Computed values

Task: estimate the PBE+D3 result for the point defect Al_Ge in Ge3N8Si3 (space group R3) (1/6 substitution) (remark: doubtful: it includes the strain energy of another functional's geometry).
Answer: ΔE_sub -1.59 eV

Task: estimate the r2SCAN result for an isolated sheet of 1T-FeI2 (layer count 1).
Answer: workfunction 5.07 eV

Task: estimate the PBE result for Co3Ni2Y (space group Cmmm) (remark: doubtful: it includes the strain energy of another functional's geometry).
Answer: YNi5–YCo5 mixing energy (P6/mmm endmembers as reference) 29.80 meV atom⁻¹

Task: estimate the HSE06@PBE result for AsGaInP (0 1 0) (space group Cm) (10.3 Å thick film).
Answer: computed minimum direct energy gap 1.668 eV

Q: What does revPBE give for a (100) film of Fe4Co (about 11 Å thick ({211} on the underlying cubic axes))?
A: The workfunction is 3.40 eV.

Task: estimate the HSE06 result for Be4CdS3Se2 (11-20) (space group R3m) (5.4 Å thick film).
Answer: ionisation energy 6.81 eV

Q: What does SevenNet-l3i5 (machine-learned potential) give for the (11-20) surface of Ga4AlP4As (space group R3m) (5.8 Å film)?
A: The surface energy is 0.75 J/m^2.

Q: What does PBE give for the point defect V_N^0 (site 4 of 8) in Ge5N8Si (space group Pm) (28-atom supercell, referenced to the pure elements) (remark: doubtful: it includes the strain energy of another functional's geometry)?
A: The formation energy is 2.18 eV.

Task: estimate the LDA result for Ca2O5Sr3 (space group C2/m) (remark: doubtful).
Answer: m_e* 0.51 mₑ

Task: estimate the PET-OMAD-S (machine-learned potential) result for Ag2IInN2 (space group I-4m2).
Answer: G_VRH 24.54 GPa, isotropic Young's modulus in the Voigt–Reuss–Hill (VRH) scheme 68.11 GPa, elastic constant C11 165.6 GPa, elastic constant C12 116.8 GPa, elastic constant C13 61.69 GPa and elastic constant C33 127.5 GPa

Q: What does PBE0@PBE give for S3Sb2 (space group Pnma)?
A: The computed E_gap is 2.35 eV.
As measured, it has a band gap of 1.62 eV.

Task: estimate the PBEsol result for SSe7Si2Sn2 (space group P1) (remark: doubtful: it includes the strain energy of another functional's geometry).
Answer: Sn4SSe7–Si4SSe7 mixing energy (C2 endmembers as reference) -14.47 meV atom⁻¹

Task: estimate the r2SCAN result for Sb substituting for Sn in A15 Nb3Sn (space group Pm-3n) (25% Sb) (remark: doubtful).
Answer: near-Fermi-level density of states (DOS, window half-width ≈ 0.4 eV) 0.901 states/eV per atom

Task: estimate the MACE-MPA-0+D3(BJ) (machine-learned potential) result for As substituting for Se (site 2 of 4) in MoWSe4 (space group P-3m1) (1 in 24).
Answer: ΔE_sub 1.25 eV

Q: What does PBEsol give for O4SiSn (0 1 0) (space group Cmmm) (6.4 Å thick film)?
A: The nearest-neighbor distance averaged over all atoms is 1.850 Å, the distance between the top and bottom atomic planes of the slab is 5.811 Å and the smallest interatomic separation is 1.736 Å.

Q: What does PBEsol give for body-centered tetragonal In (0 0 1) (9.1 Å thick film) (remark: doubtful)?
A: The near-Fermi-level density of states (DOS, window half-width ≈ 0.2 eV) is 0.565 states/eV per atom.